GGA-PBEsol run on Ni6GeSi2 (P-6) finished: bulk modulus = 207 GPa
GGA-PBEsol run on Ca2InSbO6 (C2/m) finished: bulk modulus = 150 GPa
PET-OMat-S (machine-learned potential) run on Zr3CN2 (Immm, orthorhombic) finished: bulk modulus = 233 GPa
GGA-PBEsol run on Ta2V3 (Fmmm, orthorhombic) finished: bulk modulus = 197 GPa
SevenNet-0 (machine-learned potential) run on Ba2MgSe2I2 (I4/mmm, tetragonal) finished: bulk modulus = 28 GPa
GGA-PBEsol run on ZrNb5C6 (P4/mmm, tetragonal) finished: bulk modulus = 305 GPa
SevenNet-0 (machine-learned potential) run on TiAuZn4 (P6/mmm) finished: bulk modulus = 127 GPa
HSE run on VMo3 (Fm-3m, cubic) finished: bulk modulus = 272 GPa
GGA-PBEsol run on TiZn5Sb (P4/mmm) finished: bulk modulus = 87 GPa
GGA-PBEsol run on YMgPt2Sb2 (P-4m2) finished: bulk modulus = 105 GPa
PET-OMat-S (machine-learned potential) run on ZnSiN2 (I-42d) finished: bulk modulus = 189 GPa
PET-OMat-S+D3(BJ) (machine-learned potential) run on Mg2CdZnS4 (P-42m) finished: bulk modulus = 63 GPa
MACE-MPA-0 (machine-learned potential) run on Cs2Na2SeIBr (I4mm, tetragonal) finished: bulk modulus = 8 GPa
MACE-MPA-0 (machine-learned potential) run on Zr2Pt2GaAl (P-6m2, hexagonal) finished: bulk modulus = 135 GPa
PET-OMat-S (machine-learned potential) run on Pt3Ni2Ag (P4/mmm) finished: bulk modulus = 184 GPa
GGA-PBEsol run on Lu2Sc2InN5 (R3m, rhombohedral) finished: bulk modulus = 194 GPa